DFT results

Cd6S5Te (C2, No. 5); vdW-DF-cx; calculated lowest direct bandgap: 0.754 eV
MgZn3S3Te (P3m1, No. 156); PBEsol0; calculated lowest direct bandgap: 1.916 eV
CaSr2PdO5 (Immm, No. 71); HSE06; calculated lowest direct bandgap: 1.782 eV
C9H3F2NO2S (C2/c, No. 15); HSE12; calculated lowest direct bandgap: 4.139 eV